With ωB97M-V//ωB97X-D3(BJ), we obtain for the gas-phase dissociation tBu-amd⁺ (rearranged) → (CH3)3CNCNC(CH3)3⁺ + CH3 (parent molecule: the neutral radical of the N,N'-di-tert-butylacetamidinato ligand) (remark: not checked against measurements) a fragmentation energy at 0 K of 3.72 eV. With ωB97M-V//ωB97X-D3(BJ), we obtain for the gas-phase dissociation Ir(dmae)2⁺ → Ir(dmae)⁺ + dmae (dmae: 2-dimethylaminoethoxo) (remark: not checked against measurements) a fragmentation energy at 0 K of 6.12 eV. With ωB97M-V//ωB97X-D3(BJ), we obtain for the gas-phase dissociation Ta(NtBu)Br⁺ → Ta(NtBu)⁺ + Br (remark: not checked against measurements; a ground state's spin is unsure; spin-contaminated) a fragmentation energy at 0 K of 3.74 eV. Calculations on the gas-phase dissociation SeCl(SMe)⁺ → SeCl⁺ + SMe with ωB97M-V//ωB97X-D3(BJ) (remark: not checked against measurements) yield a fragmentation energy at 0 K of 3.12 eV. With ωB97M-V//ωB97X-D3(BJ), we obtain for the gas-phase dissociation GaMe(NiPr2)⁺ → GaMe + NiPr2⁺ (rearranged) (remark: not checked against measurements) a fragmentation energy at 0 K of 1.08 eV. With ωB97M-V//ωB97X-D3(BJ), we obtain for formation of the F⁺ fragment ion from gaseous SiF3(OAc)⁺ by neutral loss of SiF2(OAc) (remark: not checked against measurements) a fragmentation energy at 0 K of 13.74 eV. Calculations on the unimolecular decomposition of the free AlCl(OH)2 cation to Cl + Al(OH)2⁺ with ωB97M-V//ωB97X-D3(BJ) (remark: not checked against measurements; a structure keeps a stray imaginary mode) yield a fragmentation energy at 0 K of 1.23 eV. Calculations on bond cleavage in gaseous SnCl3(NCO)⁻ yielding SnCl2(NCO)⁻ and a neutral Cl atom with ωB97M-V//ωB97X-D3(BJ) (remark: not checked against measurements) yield a fragmentation energy at 0 K of 1.92 eV. With ωB97M-V//ωB97X-D3(BJ), we obtain for the gas-phase dissociation WSCl2⁻ → WCl2 + S⁻ (remark: not checked against measurements; a ground state's spin is unsure) a fragmentation energy at 0 K of 5.43 eV. With ωB97M-V//ωB97X-D3(BJ), we obtain for the gas-phase dissociation WF5(OiPr)⁻ → WF4(OiPr) + F⁻ (remark: not checked against measurements) a fragmentation energy at 0 K of 4.06 eV. Calculations on the gas-phase dissociation GaH3(NHMe2)⁻ (in loosely held pieces) → GaH3⁻ + HNMe2 with ωB97M-V//ωB97X-D3(BJ) (remark: not checked against measurements; the ion is at best metastable; a dipole-bound anion wouldn't show in this basis) yield a fragmentation energy at 0 K of 0.30 eV. With ωB97M-V//ωB97X-D3(BJ), we obtain for the gas-phase dissociation IrCl(NH2)⁻ → Ir(NH2)⁻ + Cl (remark: not checked against measurements) a fragmentation energy at 0 K of 5.25 eV.